Computed values

| Crystal | System | Functional | Remark | Isotropic HFCC of ⁶⁷Zn [MHz] | ⁶⁷Zn hyperfine coupling A<sub>xx</sub> (smallest-magnitude principal value) [MHz] | Intermediate-magnitude ⁶⁷Zn A-tensor principal component [MHz] | Largest-magnitude ⁶⁷Zn A-tensor principal component [MHz] |
|---|---|---|---|---|---|---|---|
| low-density a-InGaZnO<sub>4</sub> (ρ = 5.24 g/cm³) | Zn atom (neighbours O at 1.90, 1.95 and 2.06 Å; H at 1.64 Å; nearest metal Zn at 2.82 Å; 1.64 Å from the defect) at an O vacancy holding one H (charge 0; as H on metal; the missing O was bonded to 1 Ga and 2 Zn; nearest metals Ga at 1.8 Å, Zn at 1.9 Å, Zn at 2.1 Å, Zn at 2.8 Å and Zn at 3.8 Å) | r2SCAN | not checked against measurements; a learned potential made the glass; it may ionize in a larger cell; the isotropic part lacks core polarization; this form is never the stable one in HSE06 | 38.6 | 34.8 | 36.4 | 44.5 |
| amorphous GaZnO_x (Ga/Zn = 1/5) | Zn atom (neighbours O at 1.86, 1.93 and 1.96 Å; nearest metal Ga at 2.52 Å; 2.68 Å from the defect) at an O vacancy holding one H (charge 0; as H on metal; the missing O was bonded to 1 Ga and 3 Zn; nearest metals Ga at 1.7 Å, Zn at 2.2 Å, Zn at 2.3 Å, Zn at 2.7 Å and Zn at 3.3 Å) | r2SCAN | not checked against measurements; a learned potential made the glass; it may ionize in a larger cell; the isotropic part lacks core polarization; this form is never the stable one in HSE06 | 121 | 107 | 111 | 145 |